Computed values

* hydrogenated amorphous silicon (a-Si:H) containing 10% hydrogen (H12Si108 supercell), reaction Si-H + H2 → Si-H + H2 of one molecule with one Si-H bond, at one 1.5 Å bond picked for a low transition state, with the attacked Si bonded to 1 H and 3 Si, and the leaving H to 1 Si: PBE0-D3(BJ) on r2SCAN+rVV10 geometries (remark: a learned potential made the glass) calculated gamma-point energy gap of the simulation cell before exposure to the molecule 2.44 eV, calculated Γ-point band gap of the supercell in the pre-reaction complex 2.40 eV, calculated Γ–Γ gap of the periodic cell in the product configuration 2.44 eV